Calculated properties

Task: estimate the r2SCAN on HSE06 geometries result for Se on a lattice site next to a H interstitial in diamond cubic silicon (charge 0, spin 1/2, about C3v symmetry, nucleus: Si with 4 Si at 2.36 Å, 5.86 Å from the atom with the most spin, mean of 6 alike) (remark: the cell is far too small for this state; the isotropic part lacks core polarization).
Answer: isotropic ²⁹Si hyperfine coupling a -14.7 MHz and axial ²⁹Si hyperfine coupling b (A∥ = a + 2b) -0.58 MHz

Task: estimate the r2SCAN on HSE06 geometries result for Be on Si's site next to Ga on Si's site in 4H-SiC [P63mc] (4H polytype, charge 0, spin 1/2, on the hexagonal site of Si and the hexagonal site of Si, about C1 symmetry, nucleus: Si with 4 C at 1.85 to 1.91 Å, 1.87 Å from the atom with the most spin) (remark: not fully relaxed; probably depends on the cell's size; the isotropic part lacks core polarization).
Answer: isotropic ²⁹Si hyperfine coupling a 14.7 MHz and axial ²⁹Si hyperfine coupling b (A∥ = a + 2b) -0.72 MHz